Simulation summary

We ran r2SCAN + transition-state theory on a doubly H-occupied O vacancy in amorphous Ga2O3 (average over sites) (remark: a learned potential made the glass; not checked against measurements) and found that its log10 of the lowest-barrier hop's rate per second (charge 0, from two H on metals to one H on metal and a hydroxyl, at 100 °C) is -3.7, its log10 of the lowest-barrier hop's rate per second (charge 0, from two H on metals to one H on metal and a hydroxyl, at 250 °C) is 1.1 and its log10 of the lowest-barrier hop's rate per second (charge 0, from two H on metals to one H on metal and a hydroxyl, at 400 °C) is 3.9. When one H sitting in an O vacancy of amorphous In-Ga oxide having In:Ga = 1:5 (average over sites) is calculated with DD-PBE0 + transition-state theory with r2SCAN prefactors (remark: a learned potential made the glass; not checked against measurements), the log10 of the lowest-barrier hop's rate per second (charge +1, from H on metal to a hydroxyl, at 100 °C) is -4.5, the log10 of the lowest-barrier hop's rate per second (charge +1, from H on metal to a hydroxyl, at 250 °C) is 0.6 and the log10 of the lowest-barrier hop's rate per second (charge +1, from H on metal to a hydroxyl, at 400 °C) is 3.4. When an O vacancy holding two H in amorphous InGaZnO4 of low density (5.53 g/cm³) (mean over sites) is calculated with HSE06 (relaxed in HSE06) + transition-state theory with r2SCAN prefactors (remark: a learned potential made the glass; not checked against measurements), the log10 of the lowest-barrier hop's rate per second (charge 0, from two H on metals to H2, at 100 °C) is -5.6, the log10 of the lowest-barrier hop's rate per second (charge 0, from two H on metals to H2, at 250 °C) is -0.1 and the log10 of the lowest-barrier hop's rate per second (charge 0, from two H on metals to H2, at 400 °C) is 2.9. We ran HSE06 (relaxed in HSE06) + transition-state theory with r2SCAN prefactors on H_O (one H on an O site) in amorphous In-Ga-Zn oxide with In:Ga:Zn = 2:1:1 (average over sites) (remark: a learned potential made the glass; not checked against measurements) and found that its log10 of the lowest-barrier hop's rate per second (charge +1, H moves among the metals, at 100 °C) is -9.9, its log10 of the lowest-barrier hop's rate per second (charge +1, H moves among the metals, at 250 °C) is -3.3 and its log10 of the lowest-barrier hop's rate per second (charge +1, H moves among the metals, at 400 °C) is 0.4. We ran HISS + transition-state theory with r2SCAN prefactors on a single H2 molecule in an interstitial position in amorphous 2:1 In-Zn oxide (mean over sites next to voids) (remark: a learned potential made the glass; not checked against measurements; only 4 of 8 sites gave a value) and found that its log10 of the lowest-barrier hop's rate per second (charge 0, H2 moves to another place, at 100 °C) is 0.2, its log10 of the lowest-barrier hop's rate per second (charge 0, H2 moves to another place, at 250 °C) is 3.7 and its log10 of the lowest-barrier hop's rate per second (charge 0, H2 moves to another place, at 400 °C) is 5.6. When an O vacancy holding one H in amorphous In-Zn oxide (In:Zn = 5:1) (mean over sites) is calculated with HSE06 + transition-state theory with r2SCAN prefactors (remark: a learned potential made the glass; not checked against measurements; in r2SCAN it would probably ionise first at some sites), the log10 of the lowest-barrier hop's rate per second (charge +1, from H on metal to a hydroxyl, at 100 °C) is -1.3, the log10 of the lowest-barrier hop's rate per second (charge +1, from H on metal to a hydroxyl, at 250 °C) is 2.8 and the log10 of the lowest-barrier hop's rate per second (charge +1, from H on metal to a hydroxyl, at 400 °C) is 5.1. We ran HISS + transition-state theory with r2SCAN prefactors on two H trapped at one O vacancy in amorphous In–Ga–Zn–O with an In:Ga:Zn cation ratio of 4:2:3 (average over sites) (remark: a learned potential made the glass; not checked against measurements; in r2SCAN it would probably ionise first at some sites) and found that its log10 of the lowest-barrier hop's rate per second (charge 0, H moves among the metals, at 100 °C) is 3.3, its log10 of the lowest-barrier hop's rate per second (charge 0, H moves among the metals, at 250 °C) is 6.1 and its log10 of the lowest-barrier hop's rate per second (charge 0, H moves among the metals, at 400 °C) is 6.9. When an interstitial H2 molecule in amorphous Ga-Zn oxide (Ga:Zn = 1:1) (mean over sites beside voids) is calculated with HISS + transition-state theory with r2SCAN prefactors (remark: a learned potential made the glass; not checked against measurements), the log10 of the lowest-barrier hop's rate per second (charge 0, from H2 to one H on metal and a hydroxyl, at 100 °C) is 2.3, the log10 of the lowest-barrier hop's rate per second (charge 0, from H2 to one H on metal and a hydroxyl, at 250 °C) is 5.0 and the log10 of the lowest-barrier hop's rate per second (charge 0, from H2 to one H on metal and a hydroxyl, at 400 °C) is 6.5. When two H trapped at one O vacancy in amorphous Ga–Zn–O with an Ga:Zn cation ratio of 1:2 (average over sites) is calculated with DD-PBE0 + transition-state theory with r2SCAN prefactors (remark: a learned potential made the glass; not checked against measurements), the log10 of the lowest-barrier hop's rate per second (charge 0, from two H on metals to H2, at 100 °C) is -8.0, the log10 of the lowest-barrier hop's rate per second (charge 0, from two H on metals to H2, at 250 °C) is -1.9 and the log10 of the lowest-barrier hop's rate per second (charge 0, from two H on metals to H2, at 400 °C) is 1.4. We ran HSE06 (relaxed in HSE06) + transition-state theory with r2SCAN prefactors on interstitial H in amorphous In-Ga oxide (In:Ga = 2:1) (mean over sites) (remark: a learned potential made the glass; not checked against measurements; in r2SCAN it would probably ionise first at some sites) and found that its log10 of the lowest-barrier hop's rate per second (charge -1, H moves among the metals, at 100 °C) is 2.6, its log10 of the lowest-barrier hop's rate per second (charge -1, H moves among the metals, at 250 °C) is 5.7 and its log10 of the lowest-barrier hop's rate per second (charge -1, H moves among the metals, at 400 °C) is 7.2. When interstitial hydrogen in amorphous indium gallium zinc oxide (In:Ga:Zn = 1:1:4) (average over sites) is calculated with r2SCAN + transition-state theory (remark: a learned potential made the glass; not checked against measurements), the log10 of the lowest-barrier hop's rate per second (charge +1, the proton moves to another O, at 100 °C) is 6.2, the log10 of the lowest-barrier hop's rate per second (charge +1, the proton moves to another O, at 250 °C) is 8.2 and the log10 of the lowest-barrier hop's rate per second (charge +1, the proton moves to another O, at 400 °C) is 9.3. When two H trapped at one O vacancy in amorphous In–Ga–Zn–O with an In:Ga:Zn cation ratio of 2:1:2 (average over sites) is calculated with HISS + transition-state theory with r2SCAN prefactors (remark: a learned potential made the glass; not checked against measurements; a larger cell would probably lower r2SCAN's barrier at some sites), the log10 of the lowest-barrier hop's rate per second (charge 0, from two H on metals to one H on metal and a hydroxyl, at 100 °C) is -4.9, the log10 of the lowest-barrier hop's rate per second (charge 0, from two H on metals to one H on metal and a hydroxyl, at 250 °C) is 0.3 and the log10 of the lowest-barrier hop's rate per second (charge 0, from two H on metals to one H on metal and a hydroxyl, at 400 °C) is 3.2.